[BEEF-vdW] Nb10PtAu (P-1): average DOS within approximately ±0.4 eV of the Fermi level = 0.921 states/eV per atom
[DFT-r2SCAN] orthorhombic Y₅Ni₂Sn (Fmmm, orthorhombic), neutral Sn vacancy, 32-atom cell: average DOS within approximately ±0.4 eV of the Fermi level = 0.966 states/eV per atom
[DFT-HSE06] Ti4RhPd (P4/mmm): average DOS within approximately ±0.4 eV of the Fermi level = 0.471 states/eV per atom
[HISS] W (Pm-3n): average DOS within approximately ±0.4 eV of the Fermi level = 0.230 states/eV per atom
[r2SCAN+rVV10] trigonal Ta₄NbMoC₃ (P3m1, trigonal), neutral Ta vacancy (site 1 of 4), 36-atom cell: average DOS within approximately ±0.4 eV of the Fermi level = 0.359 states/eV per atom
[TM] 6H-BaRuO₃, Sn incorporated on the Ru sublattice (site 2 of 2), 1 in 6: average DOS within approximately ±0.4 eV of the Fermi level = 0.638 states/eV per atom
[DFT-r2SCAN] rhombohedral Hf₂GaAl₃ (R-3m, rhombohedral), Mn incorporated on the Hf sublattice, 1 in 8: average DOS within approximately ±0.4 eV of the Fermi level = 0.330 states/eV per atom, spin polarization ratio near the Fermi energy = 4.26 %, total spin moment per cell = 2.927 Bohr magnetons, highest spin moment of any atom = 3.865 Bohr magnetons
[DFT-PBEsol] tetragonal Co₅Se₈ (I-4m2, tetragonal), neutral Co vacancy (6-fold site), 26-atom cell: average DOS within approximately ±0.4 eV of the Fermi level = 0.595 states/eV per atom
[DFT-r2SCAN] triclinic Pd₈Si₂P (P-1, triclinic), neutral Pd antisite on the Si site, 33-atom cell: average DOS within approximately ±0.4 eV of the Fermi level = 0.406 states/eV per atom
[HSEsol] NbNi5 (F-43m), neutral Nb vacancy, 24-atom cell: average DOS within approximately ±0.4 eV of the Fermi level = 0.605 states/eV per atom
[r2SCAN+D3(BJ)-ATM] tetragonal Nb₄W₅ (I4/mmm, tetragonal): average DOS within approximately ±0.4 eV of the Fermi level = 0.612 states/eV per atom
[DFT-PBEsol] PdPb2 (I4/mcm): average DOS within approximately ±0.4 eV of the Fermi level = 0.457 states/eV per atom, polycrystalline shear modulus in the Voigt-Reuss-Hill approximation = 22.16 GPa, E_VRH = 60.88 GPa, stiffness matrix element C11 = 119.5 GPa, stiffness matrix element C12 = 63.57 GPa, stiffness matrix element C13 = 59.77 GPa